DFT results

compound  space group  theory  bare conduction-electron plasma energy Ep [eV]  minimum Drude plasma frequency over polarization directions [eV]  energy of the lowest-lying plasmon [eV]  LSPR quality factor −ε′/ε″ (λ = 633 nm)  fraction of incident sunlight absorbed by an opaque specimen [%]  visible light transmittance of a 10 nm film [%]
IrCu2Zn6  P-3m1, No. 164  r²SCAN  6.79  6.23  13.39  0.59  32  22
BaAu5In  R-3m, No. 166  r²SCAN  2.38  2.22  9.73  0.60  37  32